DFT results

Within PBEsol ΔSCF on r2SCAN+rVV10 geometries, a C atom (in C9H15Pt; bonded to H, 2 C and Pt; one of 4 alike) of the adsorbed product of the step Pt(MeCp)Me3 → C9H15Pt* + H* (Pt(MeCp)Me3 dissociates at a C-H bond of the ring's methyl) on Ru(0001) surface with a 1/4 ML p(2×2) oxygen adlayer in hcp hollow sites (coverage 0.99 per nm²) (remark: its lab check passed, but had no case like this; the product may have lower forms) is found to have a core-level C 1s binding energy (from the Fermi level, calibrated to one measured line) of 284.62 eV. A C atom (bonded to H, N and C, and to Si of the surface) of intact adsorbed pyrrole on dried a-SiO$_2$ with strained, exposed Si atoms and 1.4 free OH groups per nm² (coverage 0.69 per nm²) was studied in r2SCAN ΔSCF on r2SCAN+rVV10 geometries (remark: its lab check passed, but had no case like this; one small patch, and a learned potential made the glass; the surface is metastable, as it has a lower form), where its core-level C 1s binding energy (from the vacuum level of the adsorbate-free surface, calibrated to one measured line) equals 292.09 eV. A C atom (bonded to 3 H and C) of intact adsorbed BuOH on a-HfO$_2$ (6.7 OH/nm²) (coverage 0.84 per nm²) was studied in r2SCAN ΔSCF on r2SCAN+rVV10 geometries (remark: its lab check passed, but had no case like this; one small patch, and a learned potential made the glass), where its core-level C 1s binding energy (from the vacuum level of the adsorbate-free surface, calibrated to one measured line) equals 289.55 eV. Within RPBE ΔSCF on r2SCAN+rVV10 geometries, a C atom (in C9H17N2Zr; bonded to H, 2 C and Zr; one of 5 alike) of reacted ZrCp(NMe2)3 (split into C9H17N2Zr (on Ir) and C2H6N (on Ir)) on clean Ir(111) (coverage 0.98 per nm²) (remark: its lab check passed, but had no case like this; other products may be lower; a charge-transfer final state, so the main line may lie higher) is found to have a core-level C 1s binding energy (from the Fermi level, calibrated to one measured line) of 284.63 eV. A C atom (in C3H8HfN; bonded to 2 H, N and C) of the adsorbed product of the step O-H* + (O)2Hf(NEtMe)2* → (O)3Hf(NEtMe)* + HNEtMe (earlier: Hf(NEtMe)4 binds at O-H and loses NEtMe as HNEtMe, then the grafted group loses NEtMe as HNEtMe to another O-H) on hydroxylated α-Al2O3(0001), with 15.3 bridging OH per nm² (coverage 0.73 per nm²) was studied in r2SCAN ΔSCF on r2SCAN+rVV10 geometries (remark: its lab check passed, but had no case like this; the product may have lower forms), where its core-level C 1s binding energy (from the vacuum level of the adsorbate-free surface, calibrated to one measured line) equals 289.82 eV. A C atom (in C5H9O2; bonded to 2 C and O) of reacted acetylacetone (enol) (turned into C5H9O2 (with H from the slab, on Si)) on H-terminated Si$_{0.5}$Ge$_{0.5}$(100)-(2×1) (one H per dimer atom) (coverage 0.82 per nm²) was studied in HSE06 ΔSCF on r2SCAN+rVV10 geometries (remark: one random arrangement of the alloy; other products may be lower), where its core-level C 1s binding energy (from the vacuum level of the adsorbate-free surface, calibrated to one measured line) equals 290.72 eV. A C atom (in C4F6, which has no bond to the surface; bonded to 2 F and 2 C; one of 2 alike) of reacted octafluorocyclobutane (split into C4F6 (with no bond to the surface) and 2 × F (on Si)) on Si(100)-p(2×2) (clean, buckled dimers) (coverage 0.85 per nm²) was studied in HSE06 ΔSCF on r2SCAN+rVV10 geometries (remark: its lab check passed, but had no case like this; other products may be lower), where its core-level C 1s binding energy (from the vacuum level of the adsorbate-free surface, calibrated to one measured line) equals 296.13 eV. Within RPBE ΔSCF on r2SCAN+rVV10 geometries, a C atom (in C4H9S; bonded to 2 H, C and S) of reacted BuSH (split into C4H9S (on Mo) and H (on Mo)) on clean Mo(110) (coverage 0.89 per nm²) (remark: its lab check passed, but had no case like this; other products may be lower) is found to have a core-level C 1s binding energy (from the Fermi level, calibrated to one measured line) of 284.81 eV.